Simulation summary

Sn₂Ge₂SeTe₃, two-dimensional structure, both in-plane lattice constants changed by +0.8% by HSE03 → computed bandgap 0.5 eV
tetragonal MgCr₂O₄ in I4₁/amd by PBE → ΔE_f -2.3 eV per atom [experiment: MgCr2O4 (spinel, Fd-3m): formation enthalpy = -1777.8 kJ/mol (298 K)]
Hf3ZrO8 in Pmm2, -0.8% biaxial strain in the (100) plane by PBE (remark: doubtful) → directional harmonic mean hole mass ⟨1/m_h*⟩⁻¹ 1.727 m_0
tetragonal LaNdCuO₄ in I4mm, -2.4% [110] uniaxial strain by MACE-MPA-0 (machine-learned potential) → strain energy per atom 6.202 meV/atom, axial stress under uniaxial loading (tensile positive) -5.785 GPa
monoclinic K₂GeO₃ in C2/c by PBE → atomic volume 20 Å^3/atom
hexagonal CaCdGeP₂ in P6₃mc by r2SCAN → ΔE_f -0.5 eV per atom
trigonal ordered Ta₀.₇₅Nb₀.₂₅Ir₂ in P3m1 by PBEsol → density of states N(E) averaged over approximately E_F ± 0.4 eV 0.877 states/eV per atom
rhombohedral ordered Al₀.₂Sc₀.₈N in R3̄m, +1% equibiaxial strain in (0001) by r2SCAN → strain energy per atom 3.507 meV/atom, ⟨σ_∥⟩ (tension positive) 5.136 GPa